Crystal  Symmetry  Method  Result
LiHgOCl  Pmma  r²SCAN+rVV10  volume 17.9 Å³ per atom
MoGaGe  Fdd2  r²SCAN  field gradient Vzz (Mo) -5.00 ×10²¹ V/m²; field gradient's asymmetry (Mo) 0.69; quadrupole coupling size (Mo) 2.66 MHz; highest NQR line (Mo) 0.740 MHz; field gradient Vzz (Ga) -7.31 ×10²¹ V/m²; field gradient's asymmetry (Ga) 0.22
YZnGa  P63mc  r²SCAN  volume 19.9 Å³ per atom
orthorhombic La2PdCu5  Cmcm, no. 63  r²SCAN  nearest neighbours (Cu–Cu) 2.39 Å; nearest neighbours (Pd–Cu) 2.60 Å; nearest neighbours (La–Cu) 2.96 Å